First-principles data

a learned potential, which relaxed it where DFT didn't gives Be2PdS3 in P42/mmc an average atomic volume at the MLIP-relaxed geometry of 15.55 A^3/atom, a MLIP formation energy of the MLIP-relaxed structure of -1.007 eV/atom and an energy above hull (E_hull) from relaxation with only a machine learning interatomic potential of 21 meV/atom. a learned potential, which relaxed it where DFT didn't predicts that CoGeTc6 in No. 25 has an average atomic volume at the MLIP-relaxed geometry of 13.74 A^3/atom, a MLIP formation energy of the MLIP-relaxed structure of -0.005 eV/atom and an energy above hull (E_hull) from relaxation with only a machine learning interatomic potential of 65 meV/atom. a learned potential, which relaxed it where DFT didn't predicts that Hf2NSe in No. 194 has an average atomic volume at the MLIP-relaxed geometry of 15.20 A^3/atom, a MLIP formation energy of the MLIP-relaxed structure of -1.514 eV/atom and an energy above hull (E_hull) from relaxation with only a machine learning interatomic potential of 155 meV/atom. a learned potential, which relaxed it where DFT didn't predicts that C2RhTi4 in No. 139 has an average atomic volume at the MLIP-relaxed geometry of 12.57 A^3/atom, a MLIP formation energy of the MLIP-relaxed structure of -0.763 eV/atom and an energy above hull (E_hull) from relaxation with only a machine learning interatomic potential of 49 meV/atom. a learned potential, which relaxed it where DFT didn't predicts that B2Lu3OSi3 in No. 189 has an average atomic volume at the MLIP-relaxed geometry of 16.13 A^3/atom, a MLIP formation energy of the MLIP-relaxed structure of -0.851 eV/atom and an energy above hull (E_hull) from relaxation with only a machine learning interatomic potential of 396 meV/atom. a learned potential, which relaxed it where DFT didn't gives Ba6Ga in No. 123 an average atomic volume at the MLIP-relaxed geometry of 53.53 A^3/atom, a MLIP formation energy of the MLIP-relaxed structure of -0.076 eV/atom and an energy above hull (E_hull) from relaxation with only a machine learning interatomic potential of 51 meV/atom. a learned potential, which relaxed it where DFT didn't predicts that H8LaOs in No. 119 has an average atomic volume at the MLIP-relaxed geometry of 7.49 A^3/atom, a MLIP formation energy of the MLIP-relaxed structure of -0.202 eV/atom and an energy above hull (E_hull) from relaxation with only a machine learning interatomic potential of 110 meV/atom. a learned potential, which relaxed it where DFT didn't predicts that Ag6HfTa in No. 129 has an average atomic volume at the MLIP-relaxed geometry of 17.57 A^3/atom, a MLIP formation energy of the MLIP-relaxed structure of 0.014 eV/atom and an energy above hull (E_hull) from relaxation with only a machine learning interatomic potential of 42 meV/atom. the learned potential PET-MAD, at its own relaxed structure and not DFT's predicts that Na2CuInF6 in R3 has an average atomic volume at the MLIP-relaxed geometry of 13.45 A^3/atom, a MLIP formation energy of the MLIP-relaxed structure of -2.549 eV/atom and an energy above hull (E_hull) from relaxation with only a machine learning interatomic potential of 60 meV/atom. a learned potential, which relaxed it where DFT didn't gives Al2LiNb in No. 139 an average atomic volume at the MLIP-relaxed geometry of 15.78 A^3/atom, a MLIP formation energy of the MLIP-relaxed structure of -0.065 eV/atom and an energy above hull (E_hull) from relaxation with only a machine learning interatomic potential of 255 meV/atom. a learned potential, which relaxed it where DFT didn't gives BiINa2O2 in No. 15 an average atomic volume at the MLIP-relaxed geometry of 23.82 A^3/atom, a MLIP formation energy of the MLIP-relaxed structure of -1.400 eV/atom and an energy above hull (E_hull) from relaxation with only a machine learning interatomic potential of 67 meV/atom. a learned potential, which relaxed it where DFT didn't predicts that CuH3Rh2 in No. 166 has an average atomic volume at the MLIP-relaxed geometry of 8.21 A^3/atom, a MLIP formation energy of the MLIP-relaxed structure of 0.081 eV/atom and an energy above hull (E_hull) from relaxation with only a machine learning interatomic potential of 90 meV/atom. a learned potential, which relaxed it where DFT didn't gives La6Si4I5 in Amm2 an average atomic volume at the MLIP-relaxed geometry of 32.70 A^3/atom, a MLIP formation energy of the MLIP-relaxed structure of -1.208 eV/atom and an energy above hull (E_hull) from relaxation with only a machine learning interatomic potential of 65 meV/atom. a learned potential, which relaxed it where DFT didn't predicts that Be2LuOs3 in No. 191 has an average atomic volume at the MLIP-relaxed geometry of 14.40 A^3/atom, a MLIP formation energy of the MLIP-relaxed structure of -0.120 eV/atom and an energy above hull (E_hull) from relaxation with only a machine learning interatomic potential of 208 meV/atom. a learned potential, which relaxed it where DFT didn't predicts that AlSi5TcW2 in No. 107 has an average atomic volume at the MLIP-relaxed geometry of 13.37 A^3/atom, a MLIP formation energy of the MLIP-relaxed structure of -0.403 eV/atom and an energy above hull (E_hull) from relaxation with only a machine learning interatomic potential of 9 meV/atom. a learned potential, which relaxed it where DFT didn't predicts that Ga4Mo2Nb3Sc in No. 38 has an average atomic volume at the MLIP-relaxed geometry of 16.40 A^3/atom, a MLIP formation energy of the MLIP-relaxed structure of -0.343 eV/atom and an energy above hull (E_hull) from relaxation with only a machine learning interatomic potential of 68 meV/atom. the learned potential PET-MAD, at its own relaxed structure and not DFT's gives IrSeSn in No. 198 an average atomic volume at the MLIP-relaxed geometry of 20.44 A^3/atom, a MLIP formation energy of the MLIP-relaxed structure of -0.297 eV/atom and an energy above hull (E_hull) from relaxation with only a machine learning interatomic potential of 181 meV/atom. a learned potential, which relaxed it where DFT didn't gives K3AgAu in R3c an average atomic volume at the MLIP-relaxed geometry of 42.46 A^3/atom, a MLIP formation energy of the MLIP-relaxed structure of 0.066 eV/atom and an energy above hull (E_hull) from relaxation with only a machine learning interatomic potential of 130 meV/atom.